We ran MACE-MPA-0 (machine-learned potential) on BaAgI$_3$ in #12 and found that its lowest zone-centre optic mode frequency (negative when imaginary) is 16.35 1/cm.
When potassium trisulfide in #36 is calculated with DFT (r2SCAN), the theoretical lowest direct band-gap energy E$_{dir}$ is 1.698 eV.
We ran DFT-PBEsol on a (100) surface slab of Pd$_2$Au$_3$In$_2$ (~9 Å thick, indexed on the ordered crystal's axes, outermost Pd replaced by Cu) (remark: doubtful) and found that its average DOS within approximately ±0.2 eV of the Fermi level is 0.476 states/eV per atom.
When Co2Pd in P-62m is calculated with DFT-PBEsol, the unit-cell parameter a is 4.488 Å, the unit cell dimension c is 4.121 Å, the volumetric mass density is 10.36 g cm⁻³, the mean nearest-neighbour (NN) spacing is 2.517 Å and the smallest interatomic separation is 2.486 Å.
When ScBiO$_3$ (100) in #14 (film thickness 13.0 Å) is calculated with DFT (r2SCAN), the ionisation energy is 5.97 eV.
We ran hybrid DFT (HSE06) on Br substituting for O in akimotoite (MgSiO3) in R-3 (4.17% Br) and found that its unit cell dimension c is 13.97 Å, its average distance from the dopant site to its 3 nearest neighbors is 2.399 Å and its ΔV/V (per-atom volumes) is 8.534 %.
We ran hybrid DFT (HSE06) on magnesium fluoride (010) in #60 (film thickness 8.3 Å) and found that its theoretical E$_g$ is 8.58 eV. When bulk MgF2 (P42/mnm) is measured, the optical gap is 11.8 eV (single crystal, approximate one-photon absorption edge).
We ran hybrid DFT (HSE06) on MgCdZn$_2$O$_4$ in #121 and found that its theoretical largest energy gap near the Fermi level is 2.461 eV and its theoretical gap between the highest occupied and lowest unoccupied levels is 2.461 eV.